formula & symmetry & method & result \\
\hline
InO4Ru & P2/c & r2SCAN & Ru–O nearest-neighbor distance 1.88 Å; In–O nearest-neighbor distance 2.13 Å \\
Ge6NbV2 & C222 & r2SCAN & distance between nearest germanium atoms 2.58 Å; V–Ge nearest-neighbor distance 2.59 Å; Nb–Ge nearest-neighbor distance 2.67 Å \\
AsPO4 & P21/m & r2SCAN+rVV10 & mh* (∥ b) 0.55 m_e; mh at 5° to the (001) plane normal 1.5 m_e; mh* (5° from a) 2.8 m_e \\
CsCl-type AuLi & - & r2SCAN & mean Li Bader volume 3.1 Å^3; mean Au Bader volume 26.5 Å^3 \\